* Ti2AlC MAX phase [P6_3/mmc, hexagonal]: DFT (r2SCAN) (remark: doubtful: it includes the strain energy of another functional's geometry) ΔHf -0.83 eV per atom
* ordered Sn0.5Ge0.5Se2 [P2/m, monoclinic], freestanding sheet, 1-layer slab: PBE+D3(BJ) ΔHf -0.15 eV per atom
* ordered Sn0.25Ge0.5Si0.25O2 [Imm2, orthorhombic]: MACE-MPA-0 (machine-learned potential) ΔHf -1.98 eV per atom
* TiSnS2Te2 [P3m1], neutral S vacancy (next to 3 Ti), 24-atom cell: DFT (LDA) near-Fermi-level density of states (DOS, window half-width ≈ 0.4 eV) 0.606 states/eV per atom